{"formula": "Pt", "sg": "R-3m", "case": "+1% biaxial strain in the (0001) plane", "xc": "MEAM (force field)", "total energy per atom referenced to zero strain [meV/atom]": 3.190, "⟨σ∥⟩ (tension positive) [GPa]": 3.321}
{"formula": "tetragonal Hg4CdSe5", "sg": "I-4", "case": "(001) plane strained biaxially by -1.5%", "xc": "PET-MAD-S 1.6+D3(BJ) (machine-learned potential)", "total energy per atom referenced to zero strain [meV/atom]": 1.197, "⟨σ∥⟩ (tension positive) [GPa]": -0.436}
{"formula": "Hf2SSe3", "sg": "P3m1", "case": "-2% biaxial strain in the (0001) plane", "xc": "r2SCAN+D3(BJ)", "total energy per atom referenced to zero strain [meV/atom]": 10.29, "⟨σ∥⟩ (tension positive) [GPa]": -3.408}
{"formula": "rock-salt KBr", "sg": "Fm-3m", "case": "-3% uniaxial strain along [111]", "xc": "PBEsol", "total energy per atom referenced to zero strain [meV/atom]": 1.331, "uniaxial normal stress (compression negative) [GPa]": -0.371}
{"formula": "Ba2Bi2O5", "sg": "Ima2", "case": "-1.5% biaxial strain in the (001) plane", "xc": "PET-OMat-S (machine-learned potential)", "total energy per atom referenced to zero strain [meV/atom]": 3.744, "⟨σ∥⟩ (tension positive) [GPa]": -2.011}
{"formula": "CuPtNi2Al2", "sg": "Amm2", "case": "-0.8% uniaxial strain along [001]", "xc": "EAM (force field)", "total energy per atom referenced to zero strain [meV/atom]": 0.179, "uniaxial normal stress (compression negative) [GPa]": -0.521}
{"formula": "monoclinic Y5S6", "sg": "C2/m", "case": "shear strain of +2.25% between the [010] and [001] directions", "xc": "PET-OMat-S (machine-learned potential)", "total energy per atom referenced to zero strain [meV/atom]": 1.578, "shearing stress (τ) [GPa]": 0.987}
{"formula": "tetragonal GaAlTe2", "sg": "P4/nmm", "case": "(001) plane strained biaxially by -0.5%", "xc": "PET-OMat-S (machine-learned potential)", "total energy per atom referenced to zero strain [meV/atom]": 0.294, "⟨σ∥⟩ (tension positive) [GPa]": -0.372}
{"formula": "ε-Fe3C", "case": "(0001) plane strained biaxially by -0.75%", "xc": "PBEsol", "total energy per atom referenced to zero strain [meV/atom]": 1.199, "⟨σ∥⟩ (tension positive) [GPa]": -2.681}
{"formula": "tetragonal CdPb2S3", "sg": "I4/mmm", "case": "(110) plane strained biaxially by +0.5%", "xc": "SevenNet-0 (machine-learned potential)", "total energy per atom referenced to zero strain [meV/atom]": 0.360, "⟨σ∥⟩ (tension positive) [GPa]": 0.449}
{"formula": "trigonal SnHf4S4Se6", "sg": "P3m1", "case": "+1% uniaxial deformation along [1-100]", "xc": "rev-vdW-DF2", "total energy per atom referenced to zero strain [meV/atom]": 0.828, "uniaxial normal stress (compression negative) [GPa]": 1.155}
{"formula": "In6GaBi", "sg": "P4/mmm", "case": "-1.5% biaxial strain in the (100) plane", "xc": "MACE-MPA-0 (machine-learned potential)", "total energy per atom referenced to zero strain [meV/atom]": 0.110, "⟨σ∥⟩ (tension positive) [GPa]": -0.061}